First-principles data

formula & case & method & remark & ¹⁷O NMR quadrupolar coupling parameter C_Q [MHz] \\
\hline
a-InGaZnO$_{4}$ & O atom (bonded to 3 In; 1.83 Å from the defect) at interstitial H (charge -1; as a hydroxyl; nearest metals Ga at 2.5 Å, In at 2.7 Å, In at 2.9 Å, In at 2.9 Å and Zn at 3.0 Å) & LAK on r2SCAN geometries & such values missed their lab check; a learned potential made the glass; it may ionize in a larger cell; metals trap two of the electrons, and in HSE06 such forms are almost never as stable as charge +1; includes a lasting rearrangement of the glass & 3.44 \\